Calculated properties

Q: What does r2SCAN give for Os replacing Cd (OsCd) in zincblende CdTe in F-43m (charge +2, atom: Te with 1 Os at 2.55 Å and 3 Cd at 2.99 Å, 2.6 Å from the defect)?
A: The Bader charge of Te (ground state) is -0.31 e and the change in the Bader charge of Te (from the perfect crystal) is 0.29 e.

Q: What does r2SCAN give for the Te–B complex (TeAs–BGa) in zincblende GaAs (charge +1, atom: Te with 1 B at 2.39 Å and 3 Ga at 2.72 Å, part of the defect)?
A: The Bader charge of Te (ground state) is -0.37 e.